Computed values

compound, functional, ground-state spin degeneracy 2S+1
gaseous SiF3, ωB97M-V//ωB97X-D3(BJ), 2